DFT results

Formula  Functional  Remark  Result
single Co adatom on the Ta(110) surface alloy with 25 at.% Pb in the outermost layer  RPBE  not checked against measurements; the adatom is metastable, as it's lower once it enters or rearranges the surface; functionals disagree on its spin; the added element's arrangement is assumed  lowest hopping diffusion barrier 1.368 eV
S_1 on Zr(0001)  r2SCAN+rVV10  this method missed its lab check on barriers; the slab's magnetism may be an artefact  lowest hopping diffusion barrier 0.228 eV
adsorbed Sn monomer on fully H-capped Si(111) (one H per topmost Si)  HSE06//r2SCAN+rVV10  the same calculation in r2SCAN+rVV10 missed its lab check on barriers; it has partly or wholly broken a bond of the surface; assumes that the spin changes freely along the path  lowest hopping diffusion barrier 0.936 eV
isolated Cu adatom on Al(111) under 1.5% biaxial compressive strain  RPBE  not checked against measurements  lowest hopping diffusion barrier 0.042 eV; energy barrier for the exchange mechanism with a surface atom 0.553 eV
one Ti adatom on strained Cu(110) (ε_xx = ε_yy = +1.5%)  r2SCAN+rVV10  not checked against measurements; the adatom is metastable, as it's lower once it enters or rearranges the surface  lowest hopping diffusion barrier 0.213 eV; adatom migration barrier for hopping in the second most favourable direction 1.492 eV
single Os adatom on uncoated TiN(100)  RPBE  the same calculation in r2SCAN+rVV10 missed its lab check on barriers; the program warned about an electronic state  lowest hopping diffusion barrier 0.752 eV
one Pt adatom on the H-saturated 4H-SiC(0001) surface, a single H on each topmost Si atom  r2SCAN+rVV10  this method missed its lab check on barriers; it has partly or wholly broken a bond of the surface  lowest hopping diffusion barrier 0.267 eV
Sn_1 on Rh(100)  r2SCAN+rVV10  this method missed its lab check on barriers; the program warned about an electronic state  lowest hopping diffusion barrier 0.753 eV
isolated Ru adatom on Pt(111) under 3% biaxial compressive strain  PBEsol  not checked against measurements  lowest hopping diffusion barrier 0.171 eV
isolated Bi adatom on the clean, W-terminated WC(0001) surface  r2SCAN+rVV10  this method missed its lab check on barriers  lowest hopping diffusion barrier 0.425 eV
one Al adatom on strained Au(111) (ε_xx = ε_yy = +1.5%)  RPBE  not checked against measurements; the adatom is metastable, as it's lower once it enters or rearranges the surface  lowest hopping diffusion barrier 0.088 eV; energy barrier for the exchange mechanism with a surface atom 0.034 eV
a single Sb adatom on Ru(10-10)  r2SCAN+rVV10  this method missed its lab check on barriers; the slab's magnetism may be an artefact  lowest hopping diffusion barrier 0.436 eV; adatom migration barrier for hopping in the second most favourable direction 1.232 eV
single Ag adatom on monolayer h-BN under 3% of biaxial tension  r2SCAN+rVV10  this method missed its lab check on barriers  lowest hopping diffusion barrier 0.002 eV
a single Ta adatom on Ir(110)  RPBE  the same calculation in r2SCAN+rVV10 missed its lab check on barriers  lowest hopping diffusion barrier 0.799 eV; adatom migration barrier for hopping in the second most favourable direction 1.921 eV; energy barrier for the exchange mechanism with a surface atom 0.791 eV
a single Al adatom on W(100)  PBEsol  the same calculation in r2SCAN+rVV10 missed its lab check on barriers  lowest hopping diffusion barrier 1.398 eV; adatom migration barrier for hopping in the second most favourable direction 1.702 eV; energy barrier for the exchange mechanism with a surface atom 1.874 eV
lone titanium adatom on monolayer MoSe2  r2SCAN+rVV10  this method missed its lab check on barriers; the program warned about an electronic state  lowest hopping diffusion barrier 0.411 eV